First-principles data

With r2SCAN, we obtain for an O atom (bonded to 2 Ga and 2 Zn; 3.79 Å from the defect) at an O vacancy holding one H (charge +1; as H on metal; the missing O was bonded to 1 In and 2 Zn; nearest metals Zn at 1.5 Å, Zn at 1.6 Å, In at 2.5 Å, Ga at 2.9 Å and Zn at 3.4 Å) in low-density non-crystalline InGaZnO4 (mass density 5.53 g/cm³) (remark: not checked against measurements; a learned potential made the glass; without the cell's charged background, about 0.2 eV higher per unit of positive charge; with the core hole its sign may differ) an O 1s binding energy shift in the initial-state approximation, relative to the O mean in the pristine film of 0.03 eV and an initial-state O 1s core-level shift (CLS) from the same atom's binding energy in the pristine structure of -0.04 eV.
With r2SCAN, we obtain for an O atom (bonded to 2 Ga and 1 Zn; 3.84 Å from the defect) at an O vacancy holding two H (charge 0; as two H on metals; the missing O was bonded to 2 In and 1 Ga; nearest metals In at 1.8 Å, Ga at 1.8 Å, In at 2.3 Å, Ga at 3.1 Å and Ga at 3.2 Å) in amorphous In-Ga-Zn oxide (In:Ga:Zn = 1:3:2) (remark: not checked against measurements; a learned potential made the glass; with the core hole its sign may differ) an O 1s binding energy shift in the initial-state approximation, relative to the O mean in the pristine film of 0.16 eV and an initial-state O 1s core-level shift (CLS) from the same atom's binding energy in the pristine structure of -0.02 eV.